First-principles data

We ran r2SCAN on Ra5Rh14B10 (space group Fmmm) and found that its average volume per atom is 14.9 Å³/atom.

When Ti7Nb8FeC16 (space group P-1) is calculated with r2SCAN, the bulk modulus is 278 GPa.

We ran r²SCAN+U on PbBiNi2O6 (space group R3) and found that its average volume per atom is 12.0 Å³/atom.

When the (112) surface of Mg3HfRh4 (space group P4/mmm) is calculated with r2SCAN, the surface energy σ is 1.87 J/m².

When Ba7LuTa16O48 (space group Cm) is calculated with B3LYP, the calculated bandgap energy is 1.91 eV.

When Mn5Co6Ga (space group Cmmm) is calculated with r2SCAN, the density is 8.45 g/cc, the decomposition energy ΔEd (compound minus competing phases) is 53 meV/atom, the cohesive energy (E_coh) is 4.09 eV atom⁻¹ and the N(EF) is 0.59 per eV per atom.

When K3SbSeS3 (space group R3c) is calculated with r2SCAN, the density is 2.83 g/cc, the decomposition energy ΔEd (compound minus competing phases) is 0 meV/atom and the cohesive energy (E_coh) is 3.12 eV atom⁻¹.

We ran r2SCAN on Ca2ScO3 (space group Immm) and found that its shear elastic modulus is 96 GPa and its elastic modulus is 234 GPa.

We ran r²SCAN+rVV10 on the (0 0 1) surface plane of In2SnS (space group I-42d) and found that its surface energy σ is 0.60 J/m².

We ran r2SCAN on the (2 0 1) surface plane of Sm2ErGa2 (space group P4/mbm) and found that its work function Φ is 3.50 eV.

When Ge5Te6 (space group R-3m) is calculated with r²SCAN+D4, the ΔEf is -0.03 eV atom⁻¹.

When Sr2AgScO4 (space group P4/mmm) is calculated with LDA, the hydrogenic donor ionization energy ED is 44.8 meV, the donor Bohr radius is 6.4 Å and the total (electronic + ionic) dielectric constant ε0 for screening of a point charge is 27.3.

We ran r2SCAN on NaMgAs (space group P4/nmm) (elements: metals) and found that its minimum anti-site pair energy is 1.54 eV.

We ran G0W0@r²SCAN on KPt2S3 (space group P-3m1) and found that its calculated Eg (G0W0) is 2.24 eV.

When the (11-20) surface plane of ZnAlAsSe (space group R3m) is calculated with the study of adsorption in HSE06 (starting from r²SCAN's structures), the ΔE_O* (HSE06) is 0.25 eV, the ΔE_S* (HSE06) is 0.02 eV and the ΔΔE_ads(O − S) from HSE06 hybrid DFT is 0.24 eV.

When La6As5Te (space group C2/m) is calculated with r²SCAN+rVV10, the calculated bandgap energy is 0.00 eV.

When the (110) surface of LaNiSbO (space group P4/nmm) is calculated with RPBE, the H adsorption energy (RPBE) is -0.27 eV, the S adsorption energy (RPBE) is -1.313 eV and the hydrogen adsorption energy minus sulfur adsorption energy calculated with the RPBE functional is 1.05 eV.

We ran r2SCAN on Cs2SrTa2O7 (space group I4/mmm) and found that its ΔEf is -2.96 eV atom⁻¹.

We ran r2SCAN on the (112) surface of BaSm2FeTe5 (space group I4/mcm) (remark: perhaps lowered by a distortion) and found that its surface energy σ is 0.59 J/m².

We ran r2SCAN on the (1 1 0) surface plane of Y5Si4 (space group P41212) and found that its surface energy σ is 1.20 J/m².

We ran r2SCAN on FeIr3 (space group Pm-3m) and found that its minimum anti-site pair energy is 0.14 eV.

When the (1 0 -2) surface plane of Zn2TeCl3 (space group P21/c) (against: TiO2) is calculated with band alignment (HSE06, as a correction to r²SCAN+rVV10), the HSE06 conduction band offset at the most stable surface relative to rutile TiO2 is 0.87 eV, the HSE06 hole injection barrier from rutile TiO2 is -0.79 eV and the lower of the electron and hole barriers from rutile TiO2 at the HSE06 level is -0.79 eV.

When Ni3Ge2 (space group R-3m) is calculated with r2SCAN, the density is 8.24 g/cc, the decomposition energy ΔEd (compound minus competing phases) is 6 meV/atom, the cohesive energy (E_coh) is 4.61 eV atom⁻¹ and the N(EF) is 0.60 per eV per atom.

When the (11-22) surface plane of Ta3MnFe8 (space group P3m1) is calculated with r2SCAN, the surface energy σ is 2.74 J/m².

We ran r2SCAN on the (21-30) surface of Hf2GeP (space group P63/mmc) and found that its surface energy σ is 1.64 J/m².

We ran the study of adsorption in HSE06+D4 (starting from r²SCAN+rVV10's structures) on the (20-3) surface of Bi4HgSe7 (space group C2/m) and found that its adsorption energy E_ads of CO calculated using HSE06 with the D4 dispersion correction is -0.30 eV.

We ran r2SCAN on the (01-18) surface plane of Ti4CN3 (space group R-3m) (slab: large) and found that its CO adsorption energy (r2SCAN) is -0.674 eV.

When the (1 0 0) surface plane of NiV2O6 (space group P42/mnm) is calculated with r²SCAN+U+rVV10, the IP is 7.82 eV.

We ran r2SCAN on Na2Ge3P3 (space group C2/m) and found that its average volume per atom is 22.5 Å³/atom.

We ran PBEsol on TiTa3C4 (space group Pm-3m) and found that its magnetic moment is 0.00 μB per atom.

We ran r²SCAN+rVV10 on the (10-11) surface plane of B6P (space group R-3m) (remark: about 0.6 eV less on a face of like energy) and found that its EA (semi-local DFT) is 4.18 eV and its semilocal ionization energy is 6.83 eV.

We ran the study of a defect (r²SCAN, against HSE06's band edges) on Ti on Sn's site in Mg2SnGeP4 (space group I-4) and found that its ΔEf of the defect at midgap under optimal growth conditions for its formation is 1.50 eV and its defect formation energy E_f (most stable site, EF at mid-gap, growth conditions favoring the defect) is 1.50 eV.